DFT results

one Cr atom on free-standing pristine monolayer h-BN was studied in rev-vdW-DF2 on r2SCAN+rVV10 geometries (remark: not checked against measurements; assumes that the spin changes freely), where its trans-sheet penetration energy barrier measured from the as-landed position equals 5.63 eV.
the gas-phase oxygen transfer MoOCl4 + CO → MoCl4 + CO2 was studied in ωB97M-V//ωB97X-D3(BJ) (remark: this method missed its lab check on activation energies; a far lower saddle may exist), where its enthalpic barrier at 298 K from infinitely separated reactants along the singlet reaction path equals 163.5 kJ mol⁻¹.
Within r2SCAN+rVV10 on r2SCAN geometries, the recoil ejection of Cl from the surface of initially bare Al(111), then modified (added Cl: 4.8 per nm²) (kick along the outward normal to the Cl atom, which has 1 Cl-Al bond to the surface and is outermost, 0.83 nm² cell at 0 K) (remark: the same calculation in r2SCAN missed its lab check on differences between elements' cohesive energies) is found to have a neutral Cl removal energy at frozen geometry of 5.11 eV.
Within rev-vdW-DF2, *CH3C(CH)C(CH2)CH3 + *O → *CH3C(CH)C(CH)CH3 + *OH on Ru(10-11) (remark: not checked against measurements) is found to have a surface reaction energy ΔE, each adsorbate in its own cell of 0.03 eV.
Within PBEsol on rescaled r2SCAN geometries, a free-standing 1.84 nm thick (100) film of cubic Al3Sc in #221 (atomic layers: 9, termination: Al on both faces) (remark: not checked against measurements) is found to have an E − E_bulk per atom (0 K, μ of excess atoms set to that of metallic Al) of 0.153 eV atom⁻¹ and an E_excess/A_nominal at 0 K (surplus atoms vs. metallic Al) of 1.33 J/m².
An O atom (neighbours Ga at 1.79 Å (which has 3 O), Zn at 1.94 Å (4 O), Zn at 1.96 Å (4 O); 3.23 Å from the defect) at an O vacancy (charge +1; the missing O was bonded to 1 Ga and 2 Zn; nearest metals Zn at 1.7 Å, Ga at 1.9 Å, Zn at 2.5 Å, Zn at 3.4 Å and Zn at 3.4 Å) in amorphous Ga-Zn oxide (Ga:Zn = 1:2) was studied in HSE06 on r2SCAN geometries (remark: not checked against measurements; a learned potential made the glass; this form is never the stable one in HSE06), where its isotropic ¹⁷O hyperfine constant a_iso equals -20.3 MHz, its ¹⁷O HFC tensor principal value of least magnitude equals -9.1 MHz, its ¹⁷O hyperfine tensor eigenvalue of second-largest magnitude equals -9.4 MHz and its ¹⁷O hyperfine principal value (largest in magnitude) equals -42.5 MHz.
Within PBEsol ΔSCF on r2SCAN+rVV10 geometries, an N atom (in C6H18N3Si; bonded to 2 C and Si; accepting an H bond from O) of the adsorbed product of the step O-H* + SiH(NMe2)3 → O-Si(NMe2)3* + H2 on α-cristobalite SiO2(101) with 4.9 single silanols per nm² (coverage 0.61 per nm²) (remark: its lab check passed, but had no case like this; the product may have lower forms) is found to have a N 1s core-level binding energy (CLBE, from the surface's pre-adsorption vacuum level, aligned to one measured peak) of 404.47 eV.
gaseous AlMe2(NSi2H6)⁺ (doublet, cation of: (disilylamido)dimethylaluminium) was studied in ωB97X-D3(BJ), where its zero-point vibrational energy (ZPVE) equals 3.473 eV.
Within r2SCAN + SOC + Boltzmann transport with a constant relaxation time, orthorhombic Zr5Rh2In4 in #55 (at the r2SCAN equilibrium geometry, lattice constants ordered c < a < b) (remark: the same calculation in r2SCAN missed its lab check on Hall coefficients for a constant mean free path; so anisotropic that a polycrystal's value can lie far from the mean) is found to have an ordinary low-field Hall coefficient R_H for B ∥ a at 295 K (negative for electrons) of -8.23 ×10⁻¹⁰ m³/C, an ordinary Hall coefficient R_0 at 295 K in a weak field parallel to b (negative for electron-like carriers) of -4.13 ×10⁻¹⁰ m³/C, an ordinary weak-field Hall coefficient at 295 K with the field along the c axis (negative for electron-like carriers) of -52.3 ×10⁻¹⁰ m³/C and a directional mean of the ordinary Hall coefficient for ω_cτ ≪ 1 at 295 K (R_H < 0 for electrons) of -21.5 ×10⁻¹⁰ m³/C.
a regular Hf-O bond near the interface of amorphous HfO2 on monolayer WS2 (2.2 Å into the amorphous HfO2 from interface 1, total charge 0, reaction: Hf-O + H2 → Hf-H + H-O) was studied in HSE06+D3(BJ) + transition-state theory with a kT/h prefactor (remark: one path at one site in one model; not checked against measurements), where its log10 k_f (k_f in s⁻¹, ZPE-corrected) at 125 °C equals 5.4 and its log10 k_f (k_f in s⁻¹, ZPE-corrected) at 400 °C equals 8.7.
Within RPBE//rev-vdW-DF2, *Co(CH2CHCH2)(CO)3 + *O → *Co(CH2CHCH)(CO)3 + *OH on Co(0001) is found to have an E_a relative to separately adsorbed reactants of 1.11 eV.
Within transition-state theory on optB88-vdW//r2SCAN+rVV10, the reaction [C5H7O2]* + MoOCl4 → Cl* + [C5H7O2]MoOCl3* at a full inhibitor layer of acetylacetone (enol) (bound by Hacac → C5H7O2* + ½ H2; 2.7 per nm²) on bare W(110) (1.48 nm² cell, gas at 10 Pa) (remark: not checked against measurements; each molecule is taken to wait as the bound ion; from a constrained structure, not a true saddle; other bonds change too; the adsorbed precursor is ionized, so this holds only at about one per cell; the product can fall back, so it assumes a further step that takes 1 s; the top may be a constrained point on the way into the layer; with estimated vibrations) is found to have a log10 of the net rate per site in s⁻¹ at 250 °C, ignoring competing reactions of -6.4, a log10 of the net rate per site in s⁻¹ at 400 °C, ignoring competing reactions of -6.2 and a log10 of the net rate per site in s⁻¹ at 550 °C, ignoring competing reactions of -7.6.
An O atom (bonded to 1 In, 1 Ga and 2 Zn at 1.88 to 2.15 Å) in In-Ga-Zn oxide (amorphous, 2:1:1 metal atomic ratio) (undefected host, quenched structure no. 7) was studied in r²SCAN (remark: such values missed their lab check; a learned potential made the glass), where its ¹⁷O quadrupolar coupling constant C_Q equals -2.63 MHz and its EFG asymmetry parameter η equals 0.85.
Within r²SCAN, an O atom (bonded to 4 Zn; 3.85 Å from the defect) at interstitial H (charge +1; as a hydroxyl; nearest metals Zn at 2.3 Å, In at 2.7 Å, Zn at 2.7 Å, Zn at 2.8 Å and In at 2.8 Å) in In-Zn-O in the amorphous phase (In:Zn at. ratio 1:3) (remark: such values missed their lab check; a learned potential made the glass; the sign means little, as η is near 1) is found to have a ¹⁷O quadrupolar coupling constant C_Q of 2.06 MHz and an EFG asymmetry parameter η of 0.95.
cubic Mo in #229 (under [100] uniaxial compressive stress) was studied in r²SCAN, where its initial modulus of elasticity equals 406 GPa.
Within HSE06, an O-site vacancy (V_O) in tetragonal HfSiO4 in #141 (charge -1, spin 1/2, about Cs symmetry, nucleus: O with 1 Si at 1.59 Å and 2 Hf at 2.02 to 2.76 Å, 2.76 Å from the atom with the most spin) (remark: this charge is never the stable one) is found to have a ¹⁷O HFC principal value A_ii (lowest in magnitude) of -11.3 MHz, a ¹⁷O A-tensor eigenvalue of intermediate magnitude of -11.3 MHz, a largest-magnitude principal value of the ¹⁷O hyperfine tensor of -16.4 MHz and a core-polarisation term of the isotropic ¹⁷O HFCC of 1.05 MHz.
Within r2SCAN+rVV10, tetrakis(dimethylamido)hafnium adsorbed on a full inhibitor layer of butanethiol (bound by BuSH → C4H9S* + H*; 5.1 per nm²) on clean C54-TiSi2(001) surface (1.57 nm² supercell) (remark: the slab has a lower form) is found to have a shortest hafnium–hydrogen distance, from the molecule to an inhibitor of 3.16 Å, a precursor Hf height relative to the top of the undisturbed layer (highest heavy atom) of 3.0 Å and an adsorbate net charge from Bader analysis of 0.02 e.
an isolated pair of neutral Cu and Pt atoms (lowest electronic state found, relative to the separate atoms) was studied in scalar-relativistic LDA (remark: not checked against measurements; lacks spin-orbit coupling, which matters here), where its interaction energy ΔE_int at 1.6 Å equals 5.355 eV, its interaction energy ΔE_int at 1.8 Å equals -0.860 eV, its interaction energy ΔE_int at 2 Å equals -3.040 eV and its interaction energy ΔE_int at 2.2 Å equals -3.522 eV.
Within HSE06 on r2SCAN+rVV10 geometries, monoclinic (P21/c) ZrO2 with Y on 3.12% and Ga on 3.12% of cation sites and compensating vacancies on 1.56% of O sites (zero pressure, one Zr30YGaO63 SQS) (remark: not checked against measurements) is found to have a total energy relative to the ferroelectric orthorhombic phase (Pca21) of -56.8 meV per formula unit.
the gas-phase reaction Mo(MeCp)(CO)2(NO) + Si(NH2)4 → Mo(NH2)(CO)2(NO) + Si(NH2)3(cyclo[C(CH3)CHCHCHCH]) (second reactant: a molecular model of an amino group; surface modeled: silicon nitride) was studied in ωB97X-D3(BJ), where its molar reaction entropy Δ_rS at T = 298 K and p = 1 bar equals 45.9 J/(mol K) and its ZPE contribution to the enthalpy of reaction equals -8.4 kJ mol⁻¹.
Within ωB97M-V//r2SCAN+rVV10, AlCl3 on a-Al2O3 with 7.2 F per nm² (0.90 intact molecules per nm²) (remark: not checked against measurements; one small patch, and a learned potential made the glass; counts from the monomer, though the vapour can be largely dimers; the surface is metastable, as it has a lower form; a bond of the surface opens) is found to have an E_slab+ads − E_slab − E_ads,free of -1.96 eV.
Within r2SCAN+rVV10, zb-GaN:In with In on 8.33% of cation sites (zero pressure, one Ga44In4N48 SQS) is found to have an ECN of Ga of 4.0, an average bond length of Ga of 1.949 Å, an ECN of In of 4.0, an average bond length of In of 2.115 Å, an ECN of N of 3.9 and an average bond length of N of 1.957 Å.
Within ωB97M-V//ωB97X-D3(BJ), gaseous GaCl2(NHtBu) (name: (tert-butylamido)dichlorogallium) is found to have a vertical ionization energy of 9.15 eV.
the protolytic elimination of H2 from SiHCl3 + N2H4 to form SiCl3NHNH2 in the gas phase was studied in ωB97M-V//ωB97X-D3(BJ), where its transmission coefficient κ (Eckart tunneling, highest TS, 100 °C) equals 6.9, its transmission coefficient κ (Eckart tunneling, highest TS, 200 °C) equals 2.8, its transmission coefficient κ (Eckart tunneling, highest TS, 300 °C) equals 1.9 and its transmission coefficient κ (Eckart tunneling, highest TS, 400 °C) equals 1.6.